Mo/Mo₅Si₃(110) adlayer system with atomic Mo on the Si termination (slab area 1.01 × 10⁻¹⁴ cm² per cell) was studied in r2SCAN+rVV10//rev-vdW-DF2 (remark: not checked against measurements; at best metastable in rev-vdW-DF2; lies above a mixture of thinner and denser layers in rev-vdW-DF2), where its mean formation energy per adsorbate (15.9 per nm², against Mo(s)) equals 0.71 eV.
Within r2SCAN+rVV10//rev-vdW-DF2, CH₃C adsorbed on Mo(111) (slab area 1.2 × 10⁻¹⁴ cm² per cell) is found to have a mean formation energy per adsorbate (8.3 per nm², against CH4(g) and H2(g)) of 1.53 eV.
Within RPBE//rev-vdW-DF2, C-adatom-covered hexagonal MoSi₂(10-11) (Si-terminated) (slab area 1.07 × 10⁻¹⁴ cm² per cell) (remark: not checked against measurements) is found to have a mean formation energy per adsorbate (0.9 per nm², against CH4(g) and H2(g)) of 1.94 eV.
the CH₃C adsorbate layer on the mixed Ni–Si termination of NiSi(010) (axis convention b < a < c) (slab area 1.16 × 10⁻¹⁴ cm² per cell) was studied in rev-vdW-DF2 (remark: not checked against measurements; the surface itself rearranges), where its mean formation energy per adsorbate (5.2 per nm², against CH4(g) and H2(g)) equals 1.71 eV, its mean formation energy per adsorbate (6.9 per nm², against CH4(g) and H2(g)) equals 1.89 eV, its mean formation energy per adsorbate (7.8 per nm², against CH4(g) and H2(g)) equals 1.99 eV, its mean formation energy per adsorbate (8.7 per nm², against CH4(g) and H2(g)) equals 2.10 eV and its mean formation energy per adsorbate (11.3 per nm², against CH4(g) and H2(g)) equals 2.66 eV.
CHC adlayer on Si-terminated CoSi₂(111) (slab area 1.12 × 10⁻¹⁴ cm² per cell) was studied in RPBE//rev-vdW-DF2 (remark: not checked against measurements; the surface itself rearranges; may be far too high, as forms that rebuild the surface were set aside), where its mean formation energy per adsorbate (15.2 per nm², against CH4(g) and H2(g)) equals 4.75 eV.
Within optB88-vdW//rev-vdW-DF2, the SiH₃ adlayer on the Si/Ti-terminated C54-TiSi₂(131) surface (a < b < c) (slab area 1.11 × 10⁻¹⁴ cm² per cell) (remark: not checked against measurements) is found to have a mean formation energy per adsorbate (0.9 per nm², against SiH4(g) and H2(g)) of -1.31 eV, a mean formation energy per adsorbate (1.8 per nm², against SiH4(g) and H2(g)) of -1.23 eV, a mean formation energy per adsorbate (2.7 per nm², against SiH4(g) and H2(g)) of -1.15 eV, a mean formation energy per adsorbate (3.6 per nm², against SiH4(g) and H2(g)) of -0.99 eV, a mean formation energy per adsorbate (4.5 per nm², against SiH4(g) and H2(g)) of -0.90 eV and a mean formation energy per adsorbate (5.4 per nm², against SiH4(g) and H2(g)) of -0.85 eV.
Within rev-vdW-DF2, an adlayer of C2H5 on Ru(0001) (1.02 nm² cell) (remark: at best metastable in rev-vdW-DF2; a forced packing, past saturation) is found to have a mean formation energy per adsorbate (9.8 per nm², against CH4(g) and H2(g)) of 1.87 eV and a mean formation energy per adsorbate (10.8 per nm², against CH4(g) and H2(g)) of 2.30 eV.
iridium (111) substrate carrying an adsorbed layer of atomic hydrogen (slab area 1.03 × 10⁻¹⁴ cm² per cell) was studied in r2SCAN+rVV10//rev-vdW-DF2, where its mean formation energy per adsorbate (1.0 per nm², against H2(g)) equals -0.62 eV, its mean formation energy per adsorbate (3.9 per nm², against H2(g)) equals -0.61 eV, its mean formation energy per adsorbate (5.8 per nm², against H2(g)) equals -0.59 eV, its mean formation energy per adsorbate (7.8 per nm², against H2(g)) equals -0.58 eV, its mean formation energy per adsorbate (9.7 per nm², against H2(g)) equals -0.57 eV and its mean formation energy per adsorbate (11.6 per nm², against H2(g)) equals -0.56 eV.
an adlayer of EtCp on Ni(111) (0.85 nm² cell) was studied in rev-vdW-DF2 (remark: not checked against measurements; a forced packing, past saturation), where its mean formation energy per adsorbate (4.7 per nm², against CH4(g) and H2(g)) equals 6.71 eV.
Within r2SCAN+rVV10//rev-vdW-DF2, N adlayer on the mixed Al/Ir-terminated IrAl(110) surface (slab area 1.02 × 10⁻¹⁴ cm² per cell) (remark: not checked against measurements; the surface itself rearranges; at best metastable in rev-vdW-DF2) is found to have a mean formation energy per adsorbate (13.7 per nm², against N2(g)) of 0.59 eV.
Within rev-vdW-DF2, rhodium (111) substrate carrying an adsorbed layer of atomic aluminum (slab area 1.01 × 10⁻¹⁴ cm² per cell) (remark: not checked against measurements; lies above a mixture of thinner and denser layers in rev-vdW-DF2) is found to have a mean formation energy per adsorbate (4.0 per nm², against Al(s)) of -1.18 eV and a mean formation energy per adsorbate (6.0 per nm², against Al(s)) of -1.23 eV.
an adlayer of CN on Ru/Si-terminated CsCl-type RuSi(110) (0.97 nm² cell) was studied in rev-vdW-DF2 (remark: not checked against measurements), where its mean formation energy per adsorbate (1.0 per nm², against CH4(g), NH3(g) and H2(g)) equals 2.62 eV, its mean formation energy per adsorbate (3.1 per nm², against CH4(g), NH3(g) and H2(g)) equals 2.68 eV and its mean formation energy per adsorbate (4.1 per nm², against CH4(g), NH3(g) and H2(g)) equals 2.69 eV.
Within RPBE//rev-vdW-DF2, the (112) facet of tetragonal WSi₂, Si-terminated, with adsorbed SiH₃ (slab area 1.24 × 10⁻¹⁴ cm² per cell) (remark: not checked against measurements; the surface itself rearranges) is found to have a mean formation energy per adsorbate (8.0 per nm², against SiH4(g) and H2(g)) of 0.20 eV.
an adlayer of atomic H on Si-terminated IrSi(011) (axes b < a < c) (1.57 nm² cell) was studied in rev-vdW-DF2 (remark: not checked against measurements; the thin slab's top layer has slid), where its mean formation energy per adsorbate (15.3 per nm², against H2(g)) equals -0.41 eV.
Within r2SCAN+rVV10//rev-vdW-DF2, SiCl adlayer on Si-terminated NbSi₂(10-12) (slab area 1.53 × 10⁻¹⁴ cm² per cell) (remark: not checked against measurements; the surface itself rearranges) is found to have a mean formation energy per adsorbate (5.2 per nm², against SiH4(g), HCl(g) and H2(g)) of -1.60 eV, a mean formation energy per adsorbate (6.5 per nm², against SiH4(g), HCl(g) and H2(g)) of -1.46 eV and a mean formation energy per adsorbate (10.4 per nm², against SiH4(g), HCl(g) and H2(g)) of -1.04 eV.
an adlayer of SiH on Sc/Si-terminated ScSi(010) (axes c < a < b) (1.16 nm² cell) was studied in r2SCAN+rVV10//rev-vdW-DF2 (remark: not checked against measurements), where its mean formation energy per adsorbate (0.9 per nm², against SiH4(g) and H2(g)) equals -0.85 eV, its mean formation energy per adsorbate (3.4 per nm², against SiH4(g) and H2(g)) equals -0.62 eV, its mean formation energy per adsorbate (4.3 per nm², against SiH4(g) and H2(g)) equals -0.47 eV, its mean formation energy per adsorbate (6.9 per nm², against SiH4(g) and H2(g)) equals -0.32 eV, its mean formation energy per adsorbate (8.6 per nm², against SiH4(g) and H2(g)) equals -0.27 eV and its mean formation energy per adsorbate (10.3 per nm², against SiH4(g) and H2(g)) equals -0.23 eV.